DFT results

crystal	case	method	remark	minimum energy thermochemically required for the reaction at 0 K [eV]
the gas-phase dissociative electron attachment e⁻ + WF3Cl → WF2Cl + F⁻	-	CCSD(T)//ωB97X-D3(BJ)	not checked against measurements; a ground state's spin is unsure	1.80
gas-phase CF₂⁺ formation via e⁻ + C₂F₃Br → CFBr + CF₂⁺ + 2e⁻	parent molecule: bromotrifluoroethylene	B2GP-PLYP-D3(BJ)//ωB97X-D3(BJ)	this method's mean absolute error is over its lab check's limit	14.92
gas-phase ion-pair formation e⁻ + GeH3(NHMe) → GeH2(NHMe)⁺ + H⁻ + e⁻	-	PBE0-D3(BJ)//ωB97X-D3(BJ)	not checked against measurements	9.30
the gas-phase ion-pair formation e⁻ + WF4Cl → WF3Cl⁺ + F⁻ + e⁻	-	CCSD(T)//ωB97X-D3(BJ)	not checked against measurements	10.05
gas-phase electron-impact dissociative ionization e + TiI₂ → TiI⁺ + I + 2e	-	CCSD(T)//ωB97X-D3(BJ)	not checked against measurements; includes a large, rough spin-orbit shift	10.46
Pd⁺ + Br + 2e⁻ channel of gas-phase PdBr electron ionization	-	B2GP-PLYP-D3(BJ)//ωB97X-D3(BJ)	not checked against measurements; includes a large, rough spin-orbit shift	10.65
gas-phase GeH₃⁺ formation via e⁻ + GeH(GeH₃) → GeH + GeH₃⁺ + 2e⁻	-	B2GP-PLYP-D3(BJ)//ωB97X-D3(BJ)	not checked against measurements	10.27
gas-phase dissociative ionization e⁻ + AlCl2(dmae) → AlCl(dmae) + Cl⁺ + 2 e⁻	dmae: 2-dimethylaminoethoxo	ωB97M-V//ωB97X-D3(BJ)	not checked against measurements	18.52
the gas-phase ion-pair formation e⁻ + BMe(OtBu) → BMe⁺ + OtBu⁻ + e⁻	-	CCSD(T)//ωB97X-D3(BJ)	not checked against measurements	11.65
the gas-phase dissociative electron attachment e⁻ + BFI2 → BI2 + F⁻	-	B2GP-PLYP-D3(BJ)//ωB97X-D3(BJ)	not checked against measurements	3.48
the gas-phase dissociative electron attachment e⁻ + GeMeI2 → GeMeI⁻ + I	-	B2GP-PLYP-D3(BJ)//ωB97X-D3(BJ)	not checked against measurements	0.29
the gas-phase ion-pair formation e⁻ + ZnMe2(OMe2) → ZnMe(OMe2)⁺ + CH3⁻ + e⁻	-	PBE0-D3(BJ)//ωB97X-D3(BJ)	not checked against measurements	8.38
gas-phase ion-pair formation e⁻ + B(OiPr)2 → B(OiPr)⁺ + OiPr⁻ + e⁻	-	CCSD(T)//ωB97X-D3(BJ)	not checked against measurements	10.47
gas-phase electron-impact dissociative ionization e + HfHF₂ → HfF₂⁺ + H + 2e	-	B2GP-PLYP-D3(BJ)//ωB97X-D3(BJ)	not checked against measurements	10.57
electron-impact production of Cl⁺ from gaseous FeCl with neutral Fe and 2 free electrons in the final state	-	B2GP-PLYP-D3(BJ)//ωB97X-D3(BJ)	not checked against measurements; a ground state's spin is unsure	16.28
the gas-phase dissociative electron attachment e⁻ + SnCl3(NHtBu) → SnCl3 + NHtBu⁻	-	ωB97M-V//ωB97X-D3(BJ)	not checked against measurements	2.16